Calculated properties

When Zr3S4Te2 [P3m1, trigonal] (-3% biaxial strain in the (0001) plane, other dimensions held) is calculated with HSE12s, the calculated band gap is 0.00 eV.

When FeCd2Ag [P4/mmm, tetragonal] (+3% biaxial strain in the (001) plane, other dimensions held) is calculated with PBEsol+SOC, the calculated band gap is 0.00 eV.

When Fr2RbBiF6 [Fm-3m, cubic] is calculated with HSE12, the calculated band gap is 6.34 eV.

When WRu3Al2 [P4/mmm, tetragonal] (-1% biaxial strain in the (100) plane) is calculated with DFT (PBEsol), the calculated band gap is 0.00 eV.

We ran hybrid DFT (HSE06) on AgPbSb [F-43m, cubic] and found that its calculated band gap is 0.00 eV.

When Rh2ZnSi [P4/mmm, tetragonal] is calculated with DFT (r2SCAN), the calculated band gap is 0.00 eV.

We ran hybrid DFT (HSE06) on ZnZr3 [P-6m2, hexagonal] and found that its calculated band gap is 0.00 eV.

We ran HSE06+D3(BJ) on 3R-tungsten disulfide (at 3 GPa) and found that its calculated band gap is 1.34 eV. In the lab, WS2 (3R, R3m) at ambient pressure shows an optical gap of 2.07 eV.